Computed values

According to HSE06+SOC, the interface of AlSb₀.₄₃₇₅As₀.₅₆₂₅ with CdS on a (110) InP substrate has a valence band offset ΔE_v (positive if lower in CdS) of 1.509 eV, a calculated bandgap of AlSb0.4375As0.5625 of 1.565 eV and a calculated bandgap of CdS of 2.087 eV.
According to a dielectric-dependent hybrid+SOC, the interface of SrHfO₃ with Ba₀.₅Sr₀.₅Zr₀.₇₅Ti₀.₂₅O₃ on a (001) Ba₀.₅Sr₀.₅Zr₀.₇₅Ti₀.₂₅O₃ substrate has a valence band offset ΔE_v (positive if lower in Ba₀.₅Sr₀.₅Zr₀.₇₅Ti₀.₂₅O₃) of -0.281 eV, a calculated bandgap of SrHfO₃ of 6.431 eV and a calculated bandgap of Ba₀.₅Sr₀.₅Zr₀.₇₅Ti₀.₂₅O₃ of 4.444 eV.
According to HSE06+SOC, the interface of Ga₀.₈₇₅Al₀.₁₂₅N with Ga₀.₄₃₇₅Al₀.₅₆₂₅N on a (0001) GaN substrate (remark: this method failed a lab check: barrier for holes) has a valence band offset ΔE_v (positive if lower in Ga0.4375Al0.5625N) of 0.243 eV.
According to HSE06+SOC, the interface of Cd₀.₆₂₅Hg₀.₃₇₅Te with Ga₀.₁₈₇₅In₀.₈₁₂₅Sb on a (110) InSb substrate (remark: a layer has next to no gap) has a valence band offset ΔE_v (positive if lower in Ga0.1875In0.8125Sb) of -0.471 eV, a calculated bandgap of Cd0.625Hg0.375Te of 0.603 eV and a calculated bandgap of Ga0.1875In0.8125Sb of -0.073 eV.
At the a dielectric-dependent hybrid+SOC level, Ba0.5Pb0.5Zr0.25Ti0.75O3/Sr0.5Ca0.5Sn0.75Ge0.25O3 on SrTiO3(001) shows a valence band offset ΔE_v (positive if lower in Sr₀.₅Ca₀.₅Sn₀.₇₅Ge₀.₂₅O₃) of 1.375 eV, a calculated bandgap of Ba₀.₅Pb₀.₅Zr₀.₂₅Ti₀.₇₅O₃ of 2.550 eV and a calculated bandgap of Sr₀.₅Ca₀.₅Sn₀.₇₅Ge₀.₂₅O₃ of 4.512 eV.
At the a dielectric-dependent hybrid+SOC level, the interface of Y₀.₅La₀.₅LuO₃ with SrHfO₃ on a (001) BaSnO₃ substrate shows a valence band offset ΔE_v (positive if lower in SrHfO₃) of 0.877 eV, a calculated bandgap of Y0.5La0.5LuO3 of 6.418 eV and a calculated bandgap of SrHfO₃ of 6.383 eV.
At the a dielectric-dependent hybrid+SOC level, the interface of β-Al₁.₅In₀.₂₅Ga₀.₂₅O₃ with β-In₀.₅Al₁.₅O₃ on a (001) β-Ga₂O₃ substrate (remark: this method failed a lab check: barrier for holes) shows a valence band offset ΔE_v (positive if lower in β-In0.5Al1.5O3) of -0.057 eV.
According to a dielectric-dependent hybrid+SOC, β-Al1.5Ga0.5O3/β-AlGaO3 on β-Al1.5Ga0.5O3(−201) (remark: this method failed a lab check: barrier for holes) has a valence band offset ΔE_v (positive if lower in β-AlGaO₃) of -0.170 eV.
According to a dielectric-dependent hybrid+SOC, the interface of Ba₀.₅Sr₀.₅Hf₀.₅Sn₀.₅O₃ with SrZrO₃ on a (001) SrZrO₃ substrate has a valence band offset ΔE_v (positive if lower in SrZrO₃) of -0.065 eV, a calculated bandgap of Ba₀.₅Sr₀.₅Hf₀.₅Sn₀.₅O₃ of 6.615 eV and a calculated bandgap of SrZrO₃ of 5.925 eV.
According to a dielectric-dependent hybrid+SOC, the interface of β-Ga1.75In0.25O3 with β-Ga1.75Al0.25O3 on a (010) β-Ga1.75Al0.25O3 substrate (remark: this method failed a lab check: barrier for holes) has a valence band offset ΔE_v (positive if lower in β-Ga1.75Al0.25O3) of -0.048 eV.
According to a dielectric-dependent hybrid+SOC, the interface of β-AlGa₀.₇₅In₀.₂₅O₃ with β-Al₀.₂₅In₀.₂₅Ga₁.₅O₃ on a (010) β-Ga₂O₃ substrate (remark: this method failed a lab check: barrier for holes) has a valence band offset ΔE_v (positive if lower in β-Al₀.₂₅In₀.₂₅Ga₁.₅O₃) of -0.095 eV.
According to HSE06+SOC, In0.4375Al0.5625P/AlAs on In0.4375Al0.5625P(001) has a valence band offset ΔE_v (positive if lower in AlAs) of -0.265 eV and a calculated bandgap of AlAs of 1.967 eV.
At the a dielectric-dependent hybrid+SOC level, the interface of Pb₀.₅Sr₀.₅ZrO₃ with PbSn₀.₇₅Zr₀.₂₅O₃ on a (001) BaSnO₃ substrate shows a valence band offset ΔE_v (positive if lower in PbSn0.75Zr0.25O3) of 0.294 eV, a calculated bandgap of Pb0.5Sr0.5ZrO3 of 4.332 eV and a calculated bandgap of PbSn0.75Zr0.25O3 of 3.409 eV.
At the a dielectric-dependent hybrid+SOC level, the interface of BaSnO₃ with SrHfO₃ on a (001) SrHfO₃ substrate shows a valence band offset ΔE_v (positive if lower in SrHfO₃) of -0.070 eV, a calculated bandgap of BaSnO₃ of 3.259 eV and a calculated bandgap of SrHfO₃ of 6.437 eV.
At the a dielectric-dependent hybrid+SOC level, the interface of AgTaO₃ with Sr₀.₅Ba₀.₅TiO₃ on a (001) GdScO₃ substrate shows a valence band offset ΔE_v (positive if lower in Sr0.5Ba0.5TiO3) of 0.267 eV, a calculated bandgap of AgTaO₃ of 3.280 eV and a calculated bandgap of Sr0.5Ba0.5TiO3 of 3.273 eV.
At the a dielectric-dependent hybrid+SOC level, the interface of LaScO₃ with KTaO₃ on a (001) NdScO₃ substrate shows a valence band offset ΔE_v (positive if lower in KTaO₃) of 0.035 eV, a calculated bandgap of LaScO₃ of 6.184 eV and a calculated bandgap of KTaO₃ of 3.717 eV.
According to a dielectric-dependent hybrid+SOC, β-AlIn0.5Ga0.5O3/β-Al1.5In0.5O3 on β-Al1.5In0.5O3(001) (remark: this method failed a lab check: barrier for holes) has a valence band offset ΔE_v (positive if lower in β-Al₁.₅In₀.₅O₃) of 0.309 eV.
At the HSE06+SOC level, the interface of Ga₀.₉₃₇₅Al₀.₀₆₂₅N with Ga₀.₀₆₂₅Al₀.₉₃₇₅N on a (0001) AlN substrate (remark: this method failed a lab check: barrier for holes) shows a valence band offset ΔE_v (positive if lower in Ga0.0625Al0.9375N) of 0.806 eV.
At the a dielectric-dependent hybrid+SOC level, Ca0.5Pb0.5Hf0.25Ti0.75O3/KTaO3 on SrTiO3(001) shows a valence band offset ΔE_v (positive if lower in KTaO₃) of 1.585 eV, a calculated bandgap of Ca₀.₅Pb₀.₅Hf₀.₂₅Ti₀.₇₅O₃ of 2.361 eV and a calculated bandgap of KTaO₃ of 3.854 eV.
At the HSE06+SOC level, the interface of Ge with In₀.₁₈₇₅Ga₀.₈₁₂₅As₀.₆₈₇₅P₀.₃₁₂₅ on a (110) Ge substrate shows a valence band offset ΔE_v (positive if lower in In₀.₁₈₇₅Ga₀.₈₁₂₅As₀.₆₈₇₅P₀.₃₁₂₅) of 0.659 eV, a calculated bandgap of Ge of 0.716 eV and a calculated bandgap of In₀.₁₈₇₅Ga₀.₈₁₂₅As₀.₆₈₇₅P₀.₃₁₂₅ of 1.386 eV.
At the a dielectric-dependent hybrid+SOC level, the interface of Ca0.5Ba0.5SnO3 with Pb0.5Sr0.5HfO3 on a (001) Ca0.5Ba0.5SnO3 substrate shows a valence band offset ΔE_v (positive if lower in Pb0.5Sr0.5HfO3) of -1.577 eV, a calculated bandgap of Ca0.5Ba0.5SnO3 of 4.005 eV and a calculated bandgap of Pb0.5Sr0.5HfO3 of 4.159 eV.
At the a dielectric-dependent hybrid+SOC level, SrHf0.5Sn0.5O3/K0.5Ag0.5NbO3 on K0.5Ag0.5NbO3(001) shows a valence band offset ΔE_v (positive if lower in K₀.₅Ag₀.₅NbO₃) of -1.008 eV, a calculated bandgap of SrHf₀.₅Sn₀.₅O₃ of 7.012 eV and a calculated bandgap of K₀.₅Ag₀.₅NbO₃ of 2.731 eV.
According to HSE06+SOC, the interface of GaN with Ga₀.₅Al₀.₅N on a (10−10) ZnO substrate (remark: this method failed a lab check: barrier for holes) has a valence band offset ΔE_v (positive if lower in Ga0.5Al0.5N) of 0.262 eV.
According to HSE06+SOC, the interface of Mg₀.₉₃₇₅Cd₀.₀₆₂₅S with Al₀.₁₈₇₅Ga₀.₈₁₂₅P₀.₅Sb₀.₅ on a (110) Ge substrate has a valence band offset ΔE_v (positive if lower in Al₀.₁₈₇₅Ga₀.₈₁₂₅P₀.₅Sb₀.₅) of -2.937 eV, a calculated bandgap of Mg0.9375Cd0.0625S of 4.264 eV and a calculated bandgap of Al₀.₁₈₇₅Ga₀.₈₁₂₅P₀.₅Sb₀.₅ of 1.050 eV.
At the HSE06+SOC level, the interface of In₀.₁₈₇₅Al₀.₆₂₅Ga₀.₁₈₇₅N with Al₀.₈₇₅In₀.₁₂₅N on a (0001) GaN substrate (remark: this method failed a lab check: barrier for holes) shows a valence band offset ΔE_v (positive if lower in Al0.875In0.125N) of 0.191 eV.
At the a dielectric-dependent hybrid+SOC level, the interface of β-Ga₂O₃ with β-Al₁.₂₅In₀.₅Ga₀.₂₅O₃ on a (001) β-Ga₂O₃ substrate (remark: this method failed a lab check: barrier for holes) shows a valence band offset ΔE_v (positive if lower in β-Al₁.₂₅In₀.₅Ga₀.₂₅O₃) of 0.145 eV.
According to HSE06+SOC, the interface of Sn₀.₀₃₁₂₅Ge₀.₉₆₈₇₅ with In₀.₄₃₇₅Al₀.₅₆₂₅As₀.₃₇₅P₀.₆₂₅ on a (110) Ge substrate has a valence band offset ΔE_v (positive if lower in In₀.₄₃₇₅Al₀.₅₆₂₅As₀.₃₇₅P₀.₆₂₅) of 1.149 eV, a calculated bandgap of Sn0.03125Ge0.96875 of 0.579 eV and a calculated bandgap of In₀.₄₃₇₅Al₀.₅₆₂₅As₀.₃₇₅P₀.₆₂₅ of 1.868 eV.
According to a dielectric-dependent hybrid+SOC, the interface of β-AlGaO3 with β-Ga1.25Al0.75O3 on a (001) β-Ga1.25Al0.75O3 substrate (remark: this method failed a lab check: barrier for holes) has a valence band offset ΔE_v (positive if lower in β-Ga1.25Al0.75O3) of -0.063 eV.
According to HSE06+SOC, the interface of Mg₀.₃₇₅Cd₀.₆₂₅S with Ge on a (110) Ge substrate has a valence band offset ΔE_v (positive if lower in Ge) of -2.261 eV, a calculated bandgap of Mg0.375Cd0.625S of 2.813 eV and a calculated bandgap of Ge of 0.716 eV.
At the a dielectric-dependent hybrid+SOC level, β-Al0.25Ga1.75O3/β-AlGaO3 on β-Ga2O3(−201) (remark: this method failed a lab check: barrier for holes) shows a valence band offset ΔE_v (positive if lower in β-AlGaO₃) of 0.147 eV.
At the HSE06+SOC level, the interface of Al₀.₁₈₇₅Ga₀.₈₁₂₅As₀.₃₇₅Sb₀.₆₂₅ with GaSb on a (001) GaSb substrate shows a valence band offset ΔE_v (positive if lower in GaSb) of -0.146 eV and a calculated bandgap of GaSb of 0.589 eV.
At the HSE06+SOC level, the interface of Cd₀.₆₈₇₅Zn₀.₃₁₂₅S with Ge on a (110) Ge substrate shows a valence band offset ΔE_v (positive if lower in Ge) of -1.965 eV, a calculated bandgap of Cd0.6875Zn0.3125S of 2.363 eV and a calculated bandgap of Ge of 0.716 eV.